Simulation summary

HSE06@PBE run on Mg₃S₅SeZn₃ [P3m1], -2.25% uniaxial strain along [11-20], other dimensions held finished: calculated minimum direct band gap = 2.870 eV
PBE run on CaCdAsI [Pmm2], on the lattice of CaMgAsI finished: calculated minimum direct band gap = 1.339 eV